Computed values

We ran ωB97X-D3(BJ) (ωB97X-V for some structures) on the reactant complex of the gas-phase abstraction Ru(chd)(CO)3 + OH → Ru(cyclo[CH2CHCHCHCHCH])(CO)3 + H2O (doublet; chd: 1,3-cyclohexadiene) and found that its S − ΣS(free reactants) at 298 K, 1 bar is -118.3 J/(mol K).
We ran ωB97X-D3(BJ) on the prereaction complex for the ligand exchange Ga(CH₃)₃(g) + AlH(CH₃)₂(g) → GaH(CH₃)₂(g) + Al(CH₃)₃(g) (singlet) and found that its S − ΣS(free reactants) at 298 K, 1 bar is -197.4 J/(mol K), its Ga–Al distance for the extra bond between the two reactants is 2.55 angstrom, its MBO(Ga–Al) for the additional bond between reactants 1 and 2 is 0.22, its Ga–C distance for the extra bond between the two reactants is 2.19 angstrom, its MBO(Ga–C) for the additional bond between reactants 1 and 2 is 0.52 and its total Hirshfeld charge of the reactant 1 fragment is 0.05 e.
We ran ωB97X-D3(BJ) on the reactant complex of the gas-phase reaction SiCl(CH3)3 + Si(OOH)(OSiH3)3 → Si(CH3)3(OOSi(OSiH3)3) + HCl (singlet; second reactant: a molecular model of a hydroperoxide; surface modeled: silica) and found that its S − ΣS(free reactants) at 298 K, 1 bar is -179.7 J/(mol K) and its total Hirshfeld charge of the reactant 1 fragment is 0.08 e.
When the prereaction complex for the ligand exchange ScBr₃(g) + Al(CH₃)₃(g) → Sc(CH₃)Br₂(g) + Al(CH₃)₂Br(g) (singlet) is calculated with ωB97X-D3(BJ), the S − ΣS(free reactants) at 298 K, 1 bar is -149.9 J/(mol K) and the total Hirshfeld charge of the reactant 1 fragment is -0.30 e.
When the post-reactive complex for TiF₄ + AlI₃ → TiF₃I + AlFI₂ (ligand exchange, gas phase) (singlet) is calculated with ωB97X-D3(BJ), the S − ΣS(free reactants) at 298 K, 1 bar is -158.9 J/(mol K), the F–Al distance for the extra bond between the two reactants is 1.78 angstrom, the MBO(F–Al) for the additional bond between reactants 1 and 2 is 0.66 and the total Hirshfeld charge of the reactant 1 fragment is -0.14 e.
When the prereaction complex for gas-phase formation of PtH(CH₃O)(CH₃)₂ from Pt(CH₃)₂ and CH₃OH by oxidative addition (OA) (singlet) is calculated with ωB97X-D3(BJ), the S − ΣS(free reactants) at 298 K, 1 bar is -148.2 J/(mol K) and the total Hirshfeld charge of the reactant 1 fragment is -0.16 e.
We ran ωB97X-D3(BJ) on the prereaction complex for gas-phase formation of RhH(OH)Cl(PF₃) from RhCl(PF₃) and H₂O by oxidative addition (OA) (triplet) and found that its S − ΣS(free reactants) at 298 K, 1 bar is -119.7 J/(mol K), its total Hirshfeld charge of the reactant 1 fragment is -0.09 e and its fragment spin population of reactant 1 is 1.93.
We ran ωB97X-D3(BJ) on the post-reactive complex for MoO₂F₂ + AlI₃ → MoO₂FI + AlFI₂ (ligand exchange, gas phase) (singlet) and found that its S − ΣS(free reactants) at 298 K, 1 bar is -173.4 J/(mol K), its O–Al distance for the extra bond between the two reactants is 1.88 angstrom, its MBO(O–Al) for the additional bond between reactants 1 and 2 is 0.64 and its total Hirshfeld charge of the reactant 1 fragment is -0.07 e.
When the product complex of the gas-phase ligand exchange Al(CH3CH(CH3)O)(CH3)2 + AlH3 → AlH(CH3CH(CH3)O)(CH3) + AlH2(CH3) (singlet) is calculated with ωB97X-D3(BJ), the S − ΣS(free reactants) at 298 K, 1 bar is -180.2 J/(mol K), the Al-Al bond length for the extra bond linking the two reactants is 2.69 angstrom, the MBO(Al–Al) for the extra bond between the two reactants is 0.18, the Al–H distance for the extra bond between the two reactants is 1.75 angstrom, the MBO(Al–H) for the additional bond between reactants 1 and 2 is 0.47 and the O–Al distance for the extra bond between the two reactants is 1.84 angstrom.
We ran ωB97X-D3(BJ) on the prereaction complex for the ligand exchange WF₆(g) + AlH₃(g) → WHF₅(g) + AlH₂F(g) (singlet) and found that its S − ΣS(free reactants) at 298 K, 1 bar is -98.5 J/(mol K) and its total Hirshfeld charge of the reactant 1 fragment is 0.22 e.
We ran ωB97X-D3(BJ) on the reactant complex of the gas-phase reaction SiCl3(CH2CH2CH3) + Si(NH2)3 → SiCl2(CH2CH2CH3) + SiCl(NH2)3 (doublet; second reactant: a molecular model of a K centre, which is a threefold Si with an unpaired electron; surface modeled: silicon nitride) and found that its S − ΣS(free reactants) at 298 K, 1 bar is -161.4 J/(mol K), its total Hirshfeld charge of the reactant 1 fragment is -0.01 e and its fragment spin population of reactant 1 is 0.01.
We ran ωB97X-D3(BJ) on the prereaction complex for gas-phase formation of NiH(NH₂)Cl₂ from NiCl₂ and NH₃ by oxidative addition (OA) (triplet) and found that its S − ΣS(free reactants) at 298 K, 1 bar is -111.2 J/(mol K), its total Hirshfeld charge of the reactant 1 fragment is -0.29 e and its fragment spin population of reactant 1 is 1.92.